## rhombohedral In3Al2P2Sb3 (#160), uniaxial [1-100] strain of -1.5%
PBEsol results
lowest zone-center optical phonon frequency (negative if imaginary): 24.88 1/cm

## orthorhombic Al2Sn2Se3S (#42), uniaxial [010] strain of -3%
OFR2 results
mean atomic volume: 25 Å3/atom

## cubic SrCaAuP (#216)
N12 results
lowest zone-center optical phonon frequency (negative if imaginary): 89.31 1/cm
birefringence (ne − no): 0.000

## tetragonal HfCoAl5 (#123)
r2SCAN results
density: 5.606 g cm⁻³
mean nearest-neighbour distance: 2.544 angstrom
cell parameter a: 4.080 angstrom
length of lattice vector c: 6.626 angstrom
mean distance between the cobalt site and the 8 closest atoms: 2.413 angstrom

## orthorhombic Sc4Sb3Se (#65)
HSE06 results
bulk modulus: 75 GPa

## tetragonal Nb4Ru3Al (#123)
PET-OMAD-S (machine-learned potential) results
lowest zone-center optical phonon frequency (negative if imaginary): 59.74 1/cm

## hexagonal Pt3Rh (#187), in the unit cell of Pt3Au
PBEsol+DMFT results
highest long-lived on-site d-electron moment in the paramagnetic (PM) phase: 0.342 μ_B
max. instantaneous d moment: 1.358 μ_B
quasiparticle mass enhancement 1/Z: 1.151

## cubic ZrSi (#216)
MS2 results
formation energy from the elements: 0.5 eV per atom
expt.: ZrSi (phase not stated): formation enthalpy -155 kJ/mol (298 K)

## orthorhombic MgY2Rh2 (#71), at 1.5 GPa
optPBE-vdW results
electronic density of states near the Fermi level (within about 0.2 eV): 0.536 states/eV per atom

## monoclinic Lu4S4TeSe (#12)
r2SCAN results
mean atomic volume: 27 Å3/atom

## tetragonal TaHfW4Mo2 (#115)
r2SCAN results
phonon resistivity ρph perpendicular to c at T = 300 K: 5.585 μΩ·cm
300 K lattice-scattering resistivity along c: 5.465 μΩ·cm
dimensionless electron–phonon coupling λel-ph: 0.242
electron mean free path λ (300 K): 16.14 nm

## trigonal Ga3AlP2As2 (#156), +2.4% [1-100] uniaxial strain, lateral dimensions fixed
PBEsol results
remark: doubtful
static dielectric constant ε0: 13

## tetragonal AgCd2AlTe4 (#121), +3% (001) biaxial strain, out-of-plane dimension fixed
DD-RSH-CAM results
calculated band gap: 1.7 eV

## V4Cr (I4/m)
HSE06 results
electronic density of states near the Fermi level (within about 0.2 eV): 0.987 states/eV per atom

## monoclinic CsCl2 (#12)
GW (G₀W₀@r2SCAN) results
calculated Eg^dir: 4.903 eV

## ScMnPb (P63/mmc)
LDA (VWN) results
calculated band gap: 0.0 eV

## Nb2Zn (I4/mmm)
MS-PBEl results
electronic density of states near the Fermi level (within about 0.2 eV): 0.841 states/eV per atom
Fermi velocity averaged over the Fermi surface: 2.931 10⁵ m/s

## La2GaGe (Fm-3m)
AM05 results
mean atomic volume: 26 Å3/atom

## rhombohedral Ba2SrLu4O9 (#146)
HSEsol results
remark: doubtful: it includes the strain energy of another functional's geometry
E_mix (ref. Ba3Lu4O9 and Sr3Lu4O9, both R3): -10.91 meV/atom

## cubic ScZrRuIr (#216)
HSE06 results
electronic density of states near the Fermi level (within about 0.2 eV): 0.154 states/eV per atom

## Hf2NiAg (Fm-3m)
r2SCAN results
mean atomic volume: 18 Å3/atom

## h-BN (#194)
r2SCAN+rVV10 results
lowest zone-center optical phonon frequency (negative if imaginary): 52.97 1/cm

## BaSrAgBi (F-43m), +3% biaxial strain in the (111) plane
AM05 results
mean atomic volume: 35 Å3/atom

## hexagonal Zr4SnC2Se (#187)
HSE06 results
formation energy from the elements: -1.2 eV per atom

## tetragonal Ti3NbMoAl3 (#99)
rMS-RPBEl results
electronic density of states near the Fermi level (within about 0.2 eV): 1.104 states/eV per atom

## tetragonal KCuC2 (#123)
SG4 results
lowest zone-center optical phonon frequency (negative if imaginary): 58.78 1/cm
direction-averaged optical dielectric constant: 3.877
polarization-averaged long-wavelength refractive index: 1.969

## monoclinic Sr2AgAl (#5)
r2SCAN+D3(BJ)-ATM results
electronic density of states near the Fermi level (within about 0.4 eV): 0.743 states/eV per atom

## monoclinic HfZrTiSeS5 (#8)
HSE06+D3(BJ) results
remark: doubtful: the cell and its end members may not have kept one structure
E_mix (ref. HfZrTiS6 and HfZrTiSe6, both Cm): 2.528 meV/atom

## hexagonal Ba2Ga3Si (#187)
AM05 results
remark: doubtful: it includes the strain energy of another functional's geometry
formation energy from the elements: -0.5 eV per atom

## wurtzite-derived orthorhombic ZnSnN2 (#33)
PBEsol results
mean atomic volume: 13 Å3/atom

## tetragonal CoNiTe2O2 (#99), (001) biaxial strain, ε = -1.2%
r2SCAN results
remark: doubtful
mean in-plane stress σ∥ (positive = tensile): -6.649 GPa

## hexagonal MoNi3 (#194)
r2SCAN results
formation energy from the elements: 0.0 eV per atom